Formula	Symmetry	Theory	Result	experiment
K3Ta3O6(BO3)2	P-62m	DFT-r2SCAN	mass density 5.54 g/cm3; energy above the convex hull of competing phases -16 meV atom⁻¹; cohesive energy 6.51 eV atom⁻¹	density = 5.61 g/cm³ (single crystal, measured density)
monoclinic Mn3PdS6 (manganese palladium sulfide)	#12	DFT-r2SCAN	mass density 4.22 g/cm3; energy above the convex hull of competing phases 157 meV atom⁻¹; cohesive energy 3.78 eV atom⁻¹	-
Pb2ZrTiO6	P4mm	DFT-r2SCAN	mass density 7.83 g/cm3; energy above the convex hull of competing phases 19 meV atom⁻¹; cohesive energy 5.91 eV atom⁻¹	-
triclinic Li1 Na3 O5 Te1	#2	DFT-r2SCAN	mass density 4.03 g/cm3; energy above the convex hull of competing phases -5 meV atom⁻¹; cohesive energy 3.88 eV atom⁻¹	-
cubic ScRh3 intermetallic	#221	DFT-r2SCAN	mass density 9.93 g/cm3; energy above the convex hull of competing phases -45 meV atom⁻¹; cohesive energy 5.73 eV atom⁻¹; DOS at the Fermi level 0.87 per eV per atom	-
orthorhombic Mg2ZnS3 (magnesium zinc sulfide)	#36	r2SCAN+rVV10	mass density 2.71 g/cm3; energy above the convex hull of competing phases 44 meV atom⁻¹; cohesive energy 3.84 eV atom⁻¹	-
tetragonal CrNi6Ga intermetallic	#123	DFT-r2SCAN	mass density 8.97 g/cm3; energy above the convex hull of competing phases 9 meV atom⁻¹; cohesive energy 4.41 eV atom⁻¹; DOS at the Fermi level 0.91 per eV per atom	-
BaSrTi2O6	I4mm	r2SCAN+rVV10	mass density 5.62 g/cm3; energy above the convex hull of competing phases 10 meV atom⁻¹; cohesive energy 6.61 eV atom⁻¹	-
monoclinic La3Ir2O (lanthanum iridium oxide)	#15	DFT-r2SCAN	mass density 9.51 g/cm3; energy above the convex hull of competing phases 104 meV atom⁻¹; cohesive energy 6.29 eV atom⁻¹; DOS at the Fermi level 0.43 per eV per atom	-
triclinic Hf2MoO6 (hafnium molybdenum oxide)	#2	r2SCAN+U	mass density 9.06 g/cm3; energy above the convex hull of competing phases 76 meV atom⁻¹	-
tetragonal LaPtGa3 intermetallic	#119	DFT-r2SCAN	mass density 9.19 g/cm3; energy above the convex hull of competing phases 92 meV atom⁻¹; cohesive energy 4.46 eV atom⁻¹; DOS at the Fermi level 0.40 per eV per atom	-
cubic Zr4Os2N (zirconium osmium nitride)	#227	DFT-r2SCAN	mass density 10.61 g/cm3; energy above the convex hull of competing phases 32 meV atom⁻¹; cohesive energy 7.17 eV atom⁻¹; DOS at the Fermi level 0.33 per eV per atom	-